With DFT-HSE06, we obtain for orthorhombic Li$_{11}$Hf$_{10}$O$_{12}$N$_{9}$ [Immm] a theoretical least direct gap of 1.16 eV, a density of 8.43 g/cm³ and an energy above competing phases of 38 meV/atom.